With r2SCAN+rVV10, we obtain for Ag on Mo's site in 3R-MoS2 (space group R3m) a closest silver–sulfur distance, charge state +1 of 2.43 Å and an off-centre displacement of the Ag atom at charge +1 of 0.37 Å.